Formula & Space group & Case & Method & Remark & Result \\
\hline
W atom adsorbed on the (110) surface of bcc W & - & ideal cut & RPBE + transition-state theory with r²SCAN vibrations & the same calculation in r2SCAN missed its lab check & log10 of the defect diffusivity along [001] in cm²/s at 300 °C -11.0; base-10 logarithm of the surface mass-transport coefficient δD in cm³ s⁻¹ in the [001] direction at 100 °C -37.9; base-10 logarithm of the surface mass-transport coefficient δD in cm³ s⁻¹ in the [001] direction at 300 °C -28.3; base-10 logarithm of the surface mass-transport coefficient δD in cm³ s⁻¹ in the [001] direction at 400 °C -25.6 \\
CH₃CHCH₂ adsorbed on Ni-terminated δ-Ni₂Si(100) (axes b < a < c) & - & - & rev-vdW-DF2 & - & closest C(ads)–Ni(surf) contact 2.06 Å; longest intra-adsorbate C-H bond length 1.10 Å; maximum C–C bond distance in the adsorbate 1.50 Å \\
diamond cubic Si & Fd-3m & Al on Si's site next to interstitial Fe, in its lowest form at each charge & HSE06 & - & algebraically smallest eigenvalue of P_ij, the elastic dipole tensor, in the 0 charge state (positive if the crystal expands) 4.6 eV; second-largest principal component of the elastic dipole tensor for charge state 0 (positive if the defect expands the lattice) 5.5 eV; P_1 in the 0 charge state (elastic dipole principal values ordered P_1 ≥ P_2 ≥ P_3, positive for dilatation of the crystal) 7.0 eV \\
amorphous In-Ga-Zn oxide (In:Ga:Zn = 10:1:1) & - & In atom (with a share of the trapped electrons; neighbours O at 2.10, 2.12, 2.20, 2.30 and 2.39 Å; nearest metal In at 3.15 Å; 2.09 Å from the defect) at an O vacancy (charge 0; the missing O was bonded to 3 In; nearest metals In at 1.7 Å, In at 2.1 Å, In at 2.1 Å, In at 3.1 Å and In at 3.6 Å) & LAK ΔSCF on r²SCAN geometries & not checked against measurements; a learned potential made the glass & In 3d core-level binding energy shift relative to the In average in the defect-free film -0.01 eV \\
Ru(0001), with a quarter layer of O in hcp hollows (2×2) & - & reaction RuO4 → RuO3* + O*, 1.01 nm² cell, gas at 10 Pa & transition-state theory on rev-vdW-DF2//r²SCAN+rVV10 & this method missed its lab check on sticking probabilities; a lower, reacted state exists; its electronic state is in doubt; the product can fall back, so it assumes a further step that takes 1 s & log10 of the net rate per site in s⁻¹ at 150 °C, ignoring competing reactions -1.8; log10 of the net rate per site in s⁻¹ at 250 °C, ignoring competing reactions -1.4; log10 of the net rate per site in s⁻¹ at 350 °C, ignoring competing reactions -1.2; log10 of the net rate per site in s⁻¹ at 450 °C, ignoring competing reactions -1.0 \\
one added water molecule (whole or as two hydroxyls) in amorphous In-Zn oxide (In:Zn = 2:1) & - & at a site beside a void where it rests at charge 0 as two hydroxyls, with O bonded to Zn at 1.94 Å, In at 2.24 Å, and O bonded to Zn at 2.10 Å, In at 2.21 Å, In at 2.25 Å, Fermi level at the conduction band minimum, against water vapour & HISS & a learned potential made the glass; not checked against measurements, and a related check on crystals missed; without dispersion; one site in one model & formation energy at charge 0 -2.43 eV \\
indium and niobium co-doped tetragonal-phase ZrO₂ (P42/nmc), at 3.12% and 3.12% of cation sites, respectively & - & stress-free, one quasi-random Zr30InNbO64 cell & r²SCAN+rVV10 & not checked against measurements & computed band gap (counting any defect levels) 3.9 eV \\
antiparallel-stacked PtS₂ bilayer in the AbC AcB configuration & - & at -2% biaxial strain, sites lettered from the bottom, anions in capitals & rev-vdW-DF2 & not checked against measurements; sensitive to the choice of valence shells & vertical separation between the closest atomic planes of neighboring layers 2.858 Å \\